DFT results

- Pt4NiFe4 in I4/mmm, #139: DFT (r2SCAN) optical absorption per unit volume of a small spherical particle in water between 400 and 700 nm 12 μm²/μm³, optical absorption per unit volume of a small spherical particle in water between 700 and 1350 nm 4.4 μm²/μm³